Computed values

[PBE0-D3(BJ)//ωB97X-D3(BJ)] the gas-phase oxidative addition Ru(Me-amd)2(CO) + CH4 → RuH(Me-amd)2(CH3)(CO), Me-amd: N,N'-dimethylacetamidinate (remark: the same calculation in ωB97M-V missed its lab check on transition metals' reaction enthalpies; a species has a lower, rearranged form; the path may end in a higher isomer of the product): ΔHr(T = 298 K) = 78.2 kJ mol⁻¹
[PW6B95-D3(BJ)//ωB97X-D3(BJ)] protolysis of Sc(N(CH3)2)3 by CH3OH in the gas phase, giving Sc(N(CH3)2)2(CH3O) and HN(CH3)2 (remark: the same calculation in ωB97M-V missed its lab check on transition metals' reaction enthalpies): ΔHr(T = 298 K) = -81.8 kJ mol⁻¹
[r2SCAN-D4//ωB97X-D3(BJ)] the gas-phase ligand exchange Rh(hfac)(CO)2 + Al(CH3)2Cl → RhCl(CO)2 + Al(hfac)(CH3)2, hfac: hexafluoroacetylacetonate (remark: not checked against measurements): ΔHr(T = 298 K) = -1.7 kJ mol⁻¹
[PBE0-D3(BJ)//ωB97X-D3(BJ)] gas-phase abstraction Rh(EtCp)(chd) + F → Rh(cyclo[CH2CHCHCHCHCH])(EtCp) + HF, chd: 1,3-cyclohexadiene (remark: the same calculation in ωB97M-V missed its lab check on transition metals' reaction enthalpies): ΔHr(T = 298 K) = -214.7 kJ mol⁻¹
[ωB97M-V//ωB97X-D3(BJ)] the gas-phase oxidative addition MoI4 + H2 → MoH2I4 (remark: this method missed its lab check on transition metals' reaction enthalpies): ΔHr(T = 298 K) = 118.9 kJ mol⁻¹, reaction Gibbs energy ΔrG at 100 °C and 1 bar = 160.4 kJ mol⁻¹, reaction Gibbs energy ΔrG at 200 °C and 1 bar = 171.6 kJ mol⁻¹, reaction Gibbs energy ΔrG at 300 °C and 1 bar = 182.8 kJ mol⁻¹, reaction Gibbs energy ΔrG at 400 °C and 1 bar = 194.0 kJ mol⁻¹
[ωB97M-V//ωB97X-D3(BJ)] gas-phase protonolysis MoO2I2 + CH3CH(CH3)OH → MoO2(CH3CH(CH3)O)I + HI (remark: this method missed its lab check on transition metals' reaction enthalpies): ΔHr(T = 298 K) = -8.0 kJ mol⁻¹, reaction Gibbs energy ΔrG at 100 °C and 1 bar = 2.5 kJ mol⁻¹, reaction Gibbs energy ΔrG at 200 °C and 1 bar = 5.7 kJ mol⁻¹, reaction Gibbs energy ΔrG at 300 °C and 1 bar = 9.0 kJ mol⁻¹, reaction Gibbs energy ΔrG at 400 °C and 1 bar = 12.3 kJ mol⁻¹
[ωB97M-V//ωB97X-D3(BJ)] HfCl4 + In(CH3)3 → Hf(CH3)Cl3 + In(CH3)2Cl (gas-phase ligand exchange) (remark: not checked against measurements): ΔHr(T = 298 K) = 21.5 kJ mol⁻¹, reaction Gibbs energy ΔrG at 100 °C and 1 bar = 18.1 kJ mol⁻¹, reaction Gibbs energy ΔrG at 200 °C and 1 bar = 16.7 kJ mol⁻¹, reaction Gibbs energy ΔrG at 300 °C and 1 bar = 15.3 kJ mol⁻¹, reaction Gibbs energy ΔrG at 400 °C and 1 bar = 13.8 kJ mol⁻¹
[PBE0-D3(BJ)//ωB97X-D3(BJ)] gas-phase oxidative addition of SiH2Cl2 to CoH(PF3)3 to form CoH2(SiHCl2)(PF3)3 (remark: the same calculation in ωB97M-V missed its lab check on transition metals' reaction enthalpies): ΔHr(T = 298 K) = -136.1 kJ mol⁻¹
[PW6B95-D3(BJ)//ωB97X-D3(BJ)] the gas-phase ligand exchange MnCp2 + AlH3 → MnHCp + AlH2Cp (remark: not checked against measurements; a ground state's spin is unsure): ΔHr(T = 298 K) = 24.7 kJ mol⁻¹
[PW6B95-D3(BJ)//ωB97X-D3(BJ)] Mo(CH2CHCH2)4 + BH3 → MoH(CH2CHCH2)3 + BH2CH2CHCH2 (gas-phase ligand exchange) (remark: not checked against measurements): ΔHr(T = 298 K) = 30.1 kJ mol⁻¹
[ωB97M-V//ωB97X-D3(BJ)] gas-phase protolysis NiCp2 + CH3SH → Ni(CH3S)Cp + CpH (remark: this method missed its lab check on transition metals' reaction enthalpies): ΔHr(T = 298 K) = 68.9 kJ mol⁻¹, reaction Gibbs energy ΔrG at 100 °C and 1 bar = 56.1 kJ mol⁻¹, reaction Gibbs energy ΔrG at 200 °C and 1 bar = 53.3 kJ mol⁻¹, reaction Gibbs energy ΔrG at 300 °C and 1 bar = 50.6 kJ mol⁻¹, reaction Gibbs energy ΔrG at 400 °C and 1 bar = 48.0 kJ mol⁻¹
[PBE0-D3(BJ)//ωB97X-D3(BJ)] Ti(CH3O)2I2 + CH3OH → Ti(CH3O)3I + HI (gas-phase protonolysis) (remark: the same calculation in ωB97M-V missed its lab check on transition metals' reaction enthalpies): ΔHr(T = 298 K) = 8.8 kJ mol⁻¹
[r2SCAN-D4//ωB97X-D3(BJ)] SiH(CH3)2(OCH3) + CH3OH → SiH(CH3)(OCH3)2 + CH4 (gas-phase protonolysis): ΔHr(T = 298 K) = -117.6 kJ mol⁻¹
[PBE0-D3(BJ)//ωB97X-D3(BJ)] gas-phase oxidative addition of CH3OH to Rh(CH2CHCH2)(CO) to form RhH(CH2CHCH2)(CH3O)(CO) (remark: the same calculation in ωB97M-V missed its lab check on transition metals' reaction enthalpies): ΔHr(T = 298 K) = 11.8 kJ mol⁻¹
[PW6B95-D3(BJ)//ωB97X-D3(BJ)] WCl6 + HBr → WBrCl5 + HCl (gas-phase protonolysis) (remark: the same calculation in ωB97M-V missed its lab check on transition metals' reaction enthalpies): ΔHr(T = 298 K) = -1.5 kJ mol⁻¹
[PBE0-D3(BJ)//ωB97X-D3(BJ)] gas-phase protolysis MoO2(acac)2 + HCl → MoO2(acac)Cl + Hacac, Hacac: acetylacetone (enol), acac: acetylacetonate (remark: the same calculation in ωB97M-V missed its lab check on transition metals' reaction enthalpies): ΔHr(T = 298 K) = 1.7 kJ mol⁻¹